DFT results

At the PBE level, VRuSi (space group F-43m) (on the lattice of VNiSi) shows a density of states within about 0.2 eV of the Fermi level of 1.333 states/eV per atom and a mean Fermi velocity of 2.573 10⁵ m/s. At the WC+SOC level, WTa2Ge6 (space group C222) (uniaxial [100] strain of -4.5%) shows a density of states within about 0.2 eV of the Fermi level of 0.328 states/eV per atom. At the PBE level, TaHfCSi (space group R3m) (in the unit cell of HfMoCSi) shows a density of states within about 0.2 eV of the Fermi level of 0.691 states/eV per atom and a mean Fermi velocity of 3.601 10⁵ m/s. According to LDA, Pt (space group Fm-3m) has a density of states within about 0.2 eV of the Fermi level of 1.710 states/eV per atom, a mean Fermi velocity of 4.515 10⁵ m/s, a shear modulus (Hill average) of 72.55 GPa, a Young's modulus (Hill average) of 202.0 GPa, an elastic constant C11 of 388.3 GPa and an elastic constant C12 of 274.4 GPa. In experiments on it, the shear modulus is 60.9 GPa (fcc), the Young's modulus is 168 GPa (isotropic), the C11 is 347 GPa (cubic, single crystal, 298 K) and the C12 is 250.7 GPa (single crystal, 300 K). According to RPBE, MoFe3Ge4 (space group R3) has a density of states within about 0.2 eV of the Fermi level of 0.947 states/eV per atom, a spin polarisation near the Fermi level of -32.42 % and a largest spin moment on one atom of 1.587 μB. At the PBE level, PtZrSi2 (space group Pmc21) (uniaxial [010] strain of -2%) shows a density of states within about 0.2 eV of the Fermi level of 0.505 states/eV per atom. At the r2SCAN level, InBNP (space group P3m1) shows a density of states within about 0.2 eV of the Fermi level of 0.184 states/eV per atom and a mean Fermi velocity of 9.997 10⁵ m/s. At the PBEsol level, Al2CaSrO6 (space group P4/mmm) (uniaxial [001] strain of +0.75%) shows a density of states within about 0.2 eV of the Fermi level of 0.636 states/eV per atom. According to LDA, MoZrPI (space group Pmm2) has a density of states within about 0.2 eV of the Fermi level of 0.547 states/eV per atom and a mean Fermi velocity of 2.994 10⁵ m/s. According to LDA, NiPtFeMn (space group P4mm) has a density of states within about 0.2 eV of the Fermi level of 1.189 states/eV per atom, a mean Fermi velocity of 2.652 10⁵ m/s, a spin polarisation near the Fermi level of -9.64 % and a largest spin moment on one atom of 3.030 μB. At the PBEsol level, FeCoMn2Ge2 (space group P-6m2) shows a density of states within about 0.2 eV of the Fermi level of 0.716 states/eV per atom, a spin polarisation near the Fermi level of -1.28 % and a largest spin moment on one atom of 2.240 μB. According to PBE, Au3Cu (space group Pm-3m) (+1.5% biaxial strain in the (001) plane, other dimensions held) (remark: doubtful) has a density of states within about 0.2 eV of the Fermi level of 0.272 states/eV per atom and an energy relative to the unstrained cell of 6.217 meV/atom. According to PW91, Si7C (space group P-43m) (biaxially strained by +0.8% in the (111) plane) has a density of states within about 0.2 eV of the Fermi level of 0.048 states/eV per atom. According to PW91, NiInCo2 (space group Cmmm) has a density of states within about 0.2 eV of the Fermi level of 1.497 states/eV per atom, a mean Fermi velocity of 1.930 10⁵ m/s, a spin polarisation near the Fermi level of -74.20 % and a largest spin moment on one atom of 1.193 μB. According to LDA, SnCdSe2 (space group P4mm) (remark: doubtful) has a density of states within about 0.2 eV of the Fermi level of 0.259 states/eV per atom. At the LDA level, Al2RhIr (space group P4/mmm) shows a density of states within about 0.2 eV of the Fermi level of 0.291 states/eV per atom and a mean Fermi velocity of 4.596 10⁵ m/s. According to LAK, Th2SbPTe2 (space group P-4m2) has a density of states within about 0.2 eV of the Fermi level of 0.283 states/eV per atom. According to PBEsol, W2TaN3 (space group P-3m1) has a density of states within about 0.2 eV of the Fermi level of 0.479 states/eV per atom. At the PBE+D3(BJ) level, VSSe (space group P-6m2) shows a density of states within about 0.2 eV of the Fermi level of 0.494 states/eV per atom, a spin polarisation near the Fermi level of -26.87 % and a largest spin moment on one atom of 0.752 μB. At the PBE+D2 level, NiAgLiTe2 (space group C2/m) shows a density of states within about 0.2 eV of the Fermi level of 0.574 states/eV per atom. According to PBEsol, HfNbN2 (space group C2/m) (+2.4% uniaxial strain along [100]) has a density of states within about 0.2 eV of the Fermi level of 0.341 states/eV per atom. At the r2SCAN level, Ti2CuAl (space group P4/mmm) (+1.8% shear strain between [001] and [110]) shows a density of states within about 0.2 eV of the Fermi level of 0.934 states/eV per atom, an energy relative to the unstrained cell of 1.587 meV/atom and a shear stress of 1.819 GPa. According to PBE, IrCo (space group R-3m) (remark: not the ground state) has a density of states within about 0.2 eV of the Fermi level of 1.348 states/eV per atom, a mean Fermi velocity of 4.102 10⁵ m/s, a spin polarisation near the Fermi level of -7.34 % and a largest spin moment on one atom of 1.354 μB. According to r2SCAN, CoPtB2 (space group I-4m2) (in the unit cell of FeCoB2) has a density of states within about 0.2 eV of the Fermi level of 0.247 states/eV per atom. At the r2SCAN level, Pt6TiSi2 (space group P-6) (-2% biaxial strain in the (0001) plane) shows a density of states within about 0.2 eV of the Fermi level of 0.206 states/eV per atom, an energy relative to the unstrained cell of 7.930 meV/atom and a mean in-plane stress, positive in tension of -4.250 GPa. According to r2SCAN, MoLiN2 (space group R-3m) has a density of states within about 0.2 eV of the Fermi level of 0.510 states/eV per atom and a mean Fermi velocity of 3.709 10⁵ m/s. At the LDA level, Sn2Zn2Ti2Zr (space group Fmmm) (in the unit cell of ZrTi2Cd2Sn2) shows a density of states within about 0.2 eV of the Fermi level of 0.765 states/eV per atom. According to PBE, NbTiO4 (space group Cmmm) has a density of states within about 0.2 eV of the Fermi level of 0.565 states/eV per atom. At the RPBE level, gallium antimonide (space group P4/mmm) shows a density of states within about 0.2 eV of the Fermi level of 0.416 states/eV per atom. At the PBEsol level, Hf3CN2 (space group I4/mmm) shows a density of states within about 0.2 eV of the Fermi level of 0.237 states/eV per atom, a Drude plasma energy (mean over directions) of 6.852 eV, a Drude plasma energy (in the basal plane) of 7.512 eV, a Drude plasma energy (along c) of 5.291 eV, a resistivity times mean free path, ρλ (mean over directions) of 10.16 10⁻¹⁶ Ω m² and a resistivity times mean free path, ρλ (in the basal plane) of 8.594 10⁻¹⁶ Ω m². According to rSCAN, Sn2PtLu (space group P4/mmm) has a density of states within about 0.2 eV of the Fermi level of 0.421 states/eV per atom and a mean Fermi velocity of 7.480 10⁵ m/s. At the PBE level, NiCoFe (space group P3m1) (uniaxial [0001] strain of +3%) shows a density of states within about 0.2 eV of the Fermi level of 1.144 states/eV per atom, a mean Fermi velocity of 2.638 10⁵ m/s, a spin polarisation near the Fermi level of -68.96 % and a largest spin moment on one atom of 2.505 μB.